HSE06 gives a neutral As-on-In antisite (site 2 of 2) in In2Al2PAs3 (P3m1) (32-atom cell) an average outward relaxation of the first-neighbor shell around the defect of 0.014 Å and a maximum host-atom displacement of 0.155 Å.
r2SCAN predicts that a neutral Fr monovacancy in francium thallium chloride FrTl₂Cl₃ (I4/mmm) (cell size N_atoms = 30) has an average outward relaxation of the first-neighbor shell around the defect of -0.079 Å and a maximum host-atom displacement of 0.218 Å.
r2SCAN gives a neutral C monovacancy (next to 3 Ta and 2 W) in Ta₃W₅C₃N₅ (Pm) (cell size N_atoms = 32) an average outward relaxation of the first-neighbor shell around the defect of -0.046 Å and a maximum host-atom displacement of 0.348 Å.
r2SCAN predicts that a neutral Zn monovacancy (site 3 of 3) in intermetallic Ba₂Au₃Zn₄Sn (P4̄m2) (cell size N_atoms = 30) has an average outward relaxation of the first-neighbor shell around the defect of -0.080 Å and a maximum host-atom displacement of 0.396 Å.
r2SCAN gives neutral antisite Ni on the Pt sublattice in intermetallic CoPtNi₂ (P4/mmm) (cell size N_atoms = 32) an average outward relaxation of the first-neighbor shell around the defect of -0.046 Å and a maximum host-atom displacement of 0.047 Å.
r2SCAN predicts that a neutral Zn monovacancy in intermetallic NbPd₅Zn (P4/mmm) (cell size N_atoms = 28) has an average outward relaxation of the first-neighbor shell around the defect of -0.053 Å and a maximum host-atom displacement of 0.053 Å.
r2SCAN gives a neutral La vacancy in LaPtSn (P31m) (27-atom cell) an average outward relaxation of the first-neighbor shell around the defect of -0.005 Å and a maximum host-atom displacement of 0.150 Å.
r2SCAN gives neutral antisite Ga on the Al sublattice (next to 3 N and 1 P) in ordered Ga₁.₂₅Al₀.₇₅NP (R3m) (cell size N_atoms = 48) an average outward relaxation of the first-neighbor shell around the defect of 0.060 Å and a maximum host-atom displacement of 0.067 Å.
r2SCAN gives a neutral La-on-Ir antisite (site 3 of 3) in La2TiIr4P3 (P-4m2) (30-atom cell) an average outward relaxation of the first-neighbor shell around the defect of 0.151 Å and a maximum host-atom displacement of 0.450 Å.
r2SCAN gives a neutral Al-on-Pd antisite in BaPd2Al9 (P6/mmm) (24-atom cell) an average outward relaxation of the first-neighbor shell around the defect of 0.023 Å and a maximum host-atom displacement of 0.024 Å.
HSE06 gives a neutral O monovacancy (6-fold site) in sodium thallium iron oxide Na₂TlFeO₄ (P2/m) (cell size N_atoms = 32) an average outward relaxation of the first-neighbor shell around the defect of 0.042 Å and a maximum host-atom displacement of 0.852 Å.
r2SCAN gives a neutral Sc-on-Ru antisite in Sc5RuPd4 (P4/mmm) (40-atom cell) an average outward relaxation of the first-neighbor shell around the defect of 0.133 Å and a maximum host-atom displacement of 0.134 Å.
r2SCAN gives a neutral Rh vacancy (5-fold site) in YRh2As2 (P4/nmm) (30-atom cell) an average outward relaxation of the first-neighbor shell around the defect of -0.108 Å and a maximum host-atom displacement of 0.136 Å.
HSE06 predicts that neutral antisite Zr on the Hf sublattice in ordered Hf₀.₅Zr₀.₅O₂ (I4₁md) (cell size N_atoms = 24) has an average outward relaxation of the first-neighbor shell around the defect of 0.004 Å and a maximum host-atom displacement of 0.006 Å.
r²SCAN+rVV10 predicts that a neutral S vacancy (next to 2 Cd and 4 Pb) in PbCdSTe (Pmm2) (32-atom cell) has an average outward relaxation of the first-neighbor shell around the defect of 0.062 Å and a maximum host-atom displacement of 0.186 Å.
PBEsol predicts that a neutral S monovacancy (site 1 of 3) in Ge₇S₃Se₄ (Cm) (cell size N_atoms = 42) has an average outward relaxation of the first-neighbor shell around the defect of -0.175 Å and a maximum host-atom displacement of 0.506 Å.